Computed values

AgMn$_{2}$S$_{4}$ (P2/m, no. 10); r2SCAN; Ag magnetic moment -0.06 μ_B
FeNbNiRh (Pmmm, no. 47); r2SCAN; Nb magnetic moment -0.52 μ_B; Fe magnetic moment 2.51 μ_B; Ni magnetic moment 0.10 μ_B; Rh magnetic moment 0.13 μ_B
HfTaRu2 (Fm-3m); r2SCAN; Ru magnetic moment 0.20 μ_B
AsCaClEu (R3m, no. 160); r²SCAN+rVV10; Eu magnetic moment 6.83 μ_B; As magnetic moment -0.06 μ_B
NbNiPt$_{5}$ (P4/mmm, no. 123); r2SCAN; Nb magnetic moment -0.05 μ_B; Ni magnetic moment 1.00 μ_B
ScHfNiRu (F-43m); r2SCAN; Ni magnetic moment 0.16 μ_B; Ru magnetic moment 0.05 μ_B
Li$_{3}$S$_{6}$Sc$_{2}$U (C2/m, no. 12); r2SCAN; Sc magnetic moment 0.09 μ_B; U magnetic moment 2.39 μ_B
CeVF6 (C2/m); r²SCAN+U; Ce magnetic moment 0.94 μ_B; V magnetic moment 1.54 μ_B
F$_{8}$Hg$_{2}$LiSr (P-1, no. 2); r2SCAN; Hg magnetic moment 0.16 μ_B
F$_{8}$HgRa$_{2}$ (Immm, no. 71); r2SCAN; Hg magnetic moment 0.12 μ_B
ordered Hf$_{0.2}$Zr$_{0.8}$Co (P4/mmm, no. 123); r2SCAN; Hf magnetic moment -0.20 μ_B
CsNpSe$_{2}$ (P6$_{3}$/mmc, no. 194); r²SCAN+rVV10; Np magnetic moment 3.76 μ_B; Se magnetic moment -0.04 μ_B